Calculated properties

a-In–Ga–Zn–O with cation ratio In:Ga:Zn = 2:2:1, O atom (bonded to 2 In and 1 Ga; 3.24 Å from the defect) at interstitial H (charge -1; as H on metal; nearest metals In at 1.8 Å, Ga at 1.9 Å, Zn at 3.3 Å, In at 3.4 Å and In at 3.4 Å) | DFT-r2SCAN (remark: such values missed their lab check; a learned potential made the glass; usually not the lowest form at this charge; includes a lasting rearrangement of the glass) | ¹⁷O quadrupole coupling C_Q (eQV_zz/h): 2.85 MHz | η_Q: 0.65